Simulation summary

At the PET-MAD-S 1.6+D3(BJ) (machine-learned potential) level, LiLaBr4 (R-3m) shows a single-crystal elastic constant C11 of 65.37 GPa, a single-crystal elastic constant C12 of 56.70 GPa, a single-crystal elastic constant C13 of 22.41 GPa, a single-crystal elastic constant C33 of 14.55 GPa and a single-crystal elastic constant C44 of 10.82 GPa.

Experiment gives unstrained CsH2PO4 (P21/m) a refractive index of 1.508 (at 589 nm, least principal value, optical microscopy). At the DFT (r2SCAN) level, cesium dihydrogen phosphate (P2₁/m) (-1.5% uniaxial strain along [001]) shows a lowest optical phonon frequency at Γ (imaginary shown as negative) of -767.1 cm⁻¹, an average ε_∞ of 2.344 and a long-wavelength index of refraction (isotropic average) of 1.531.

In experiments on TlCl (Pm-3m), the bulk modulus is 23.8 GPa. At the r2SCAN+rVV10 level, thallium(I) chloride (Fm3̄m) shows a bulk elastic modulus of 25 GPa.

At the HSE06@PBE level, AlGaN₂ (P3m1) (P3m1 order with 17% unlike pairs) shows a calculated E_g of 3.71 eV.